Calculated properties

At the TASK level, an O vacancy with added 2 H near the interface of SiO2 on Si0.75Ge0.25(110) strained to Si (depth in a-SiO$_{2}$ = 0.3 Å, relative to interface 1) (remark: one site in one model; one charge is only metastable; the passivant doesn't stay bonded at the defect; the same calculation in HSE06 missed its lab check) shows a Fermi level position above the Si$_{0.75}$Ge$_{0.25}$ VBM where the stable charge state changes between +2 and 0 of -1.88 eV and a Fermi level position above the Si$_{0.75}$Ge$_{0.25}$ VBM where the stable charge state changes between +1 and 0 of -4.07 eV.
According to r2SCAN meta-GGA, N on Si's site near the interface of pseudomorphic Si0.75Ge0.25 on Si(001) (2.4 Å into the Si from interface 1, at a site bonded to 4 Si) (remark: one site in one model; one charge is only metastable; the same calculation in HSE06 missed its lab check) has a Fermi level position above the Si$_{0.75}$Ge$_{0.25}$ VBM where the stable charge state changes between +1 and 0 of -0.13 eV.
According to HSE06 hybrid DFT, a silicon vacancy near the interface of HfO$_{2}$/SiO$_{2}$ on Si$_{0.75}$Ge$_{0.25}$(001) coherently strained to Si (depth 4.5 Å into Si$_{0.75}$Ge$_{0.25}$ from interface 4 (bottom Si$_{0.75}$Ge$_{0.25}$(001)/SiO$_{2}$ interface), bonded to 1 Ge and 3 Si) (remark: one site in one model; includes a wider rearrangement of the stack; not converged with the cell's size; this method missed its lab check) has a Fermi level position above the Si$_{0.75}$Ge$_{0.25}$ VBM where the stable charge state changes between 0 and -1 of 0.34 eV, a CTL (0/-1) depth below the Si$_{0.75}$Ge$_{0.25}$ CBM of 0.58 eV, a (0/-1) charge transition level above the VBM of amorphous HfO$_{2}$ of 3.83 eV, a (0/-1) charge transition level below the CBM of amorphous HfO$_{2}$ of 1.73 eV, a (0/-1) charge transition level above the VBM of amorphous SiO$_{2}$ of 4.39 eV and a (0/-1) charge transition level below the CBM of amorphous SiO$_{2}$ of 3.08 eV.